Simulation summary

Within r2SCAN+D3(BJ)-ATM, Zn₂HgCd₂S₅ (Cm, No. 8) is found to have an electron effective mass of 0.15 m_e. Within MGGAC, PbCsSe₃ (P1̄, No. 2) (remark: doubtful) is found to have an electron effective mass of 0.54 m_e. Zn₃CdSTe₃ (Cm, No. 8) was studied in r2SCAN meta-GGA, where its electron effective mass equals 0.14 m_e. Within DFT (PBEsol), CuAl2Se3I (Cm) is found to have an electron effective mass of 0.17 m_e.